Formula  System  Functional  Remark  Result
amorphous indium gallium zinc oxide with an atomic ratio of In:Ga:Zn = 3:1:1  In atom (bonded to 5 O; 2.69 Å from the defect) at an O vacancy holding two H (charge +2; as one H on metal and a hydroxyl; the missing O was bonded to 2 In and 1 Ga; nearest metals Ga at 1.7 Å, In at 2.3 Å, In at 2.9 Å, In at 3.3 Å and Zn at 3.4 Å)  LAK on r2SCAN geometries  such values missed their lab check, which had only other elements; a learned potential made the glass; includes a lasting rearrangement of the glass  C_Q(¹¹⁵In) -110 MHz
cyclo[CH2CH2CH2CH2CH2CH2CHCH] adsorbate on the Al/Cu-terminated (101) surface of the θ phase of CuAl2  -  r2SCAN+rVV10//rev-vdW-DF2  the same calculation in rev-vdW-DF2 missed its lab check  adsorption energy (negative values indicate binding) -0.82 eV; formation energy relative to CH4(g) and H2(g) 6.91 eV
the reaction SiH3CH3* → SiH2CH3* + H* on Si-terminated TaSi2(10-12) precovered with 3.9 N(CH3)2 per nm²  1.53 nm² cell  harmonic transition-state theory on optB88-vdW//rev-vdW-DF2  the same calculation in rev-vdW-DF2 missed its lab check on clean surfaces' barriers; an adsorbed state may be short-lived; the surface itself rearranges; the layer rearranges into a higher form than its reference, and a lower one may exist; getting through the layer probably has a higher barrier  log₁₀ of the forward rate constant k_f (s⁻¹) at 200 °C 8.7; log₁₀ of the forward rate constant k_f (s⁻¹) at 300 °C 9.1; log₁₀ of the forward rate constant k_f (s⁻¹) at 400 °C 9.3
amorphous In-Ga oxide (In:Ga = 1:1)  O atom (bonded to 4 In; to 3 In without the defect; 3.18 Å from the defect) at an O vacancy (charge 0; the missing O was bonded to 1 In and 2 Ga; nearest metals Ga at 1.5 Å, Ga at 1.7 Å, In at 2.3 Å, In at 3.5 Å and In at 3.6 Å)  HSE06 on r2SCAN geometries  such values missed their lab check; a learned potential made the glass  ¹⁷O quadrupole coupling constant (C_Q) 4.36 MHz